According to r2SCAN+rVV10, the band of the torsion of OH bonded to Si (mixed with the bend of OH bonded to Si; the higher in wavenumber of 2 such; one mode per cell) at the reacting site after the step O-SiHCl2* + H2O → O-SiHCl(OH)* + HCl (earlier: SiHCl3 binds at O-H and loses Cl as HCl) on amorphous SiO2 surface with 4.1 OH groups per nm² (1.5 nm² cell) (remark: such values missed their lab check in r2SCAN+rVV10; one small patch, and a learned potential made the glass; the product may have lower forms) has a wave number (harmonic) of 810 1/cm. According to rev-vdW-DF2, the band of the symmetric Sn-H stretch of SnH3 bonded to Ge (one mode per cell) at the reacting site after the step SnH4(g) → SnH3* + H* (at the two atoms of one dimer (bare Ge and bare Ge)) on (2×1) Si(001) with H termination everywhere else (2.4 nm² cell) (remark: the product may have lower forms) has a wave number (harmonic) of 1818 1/cm.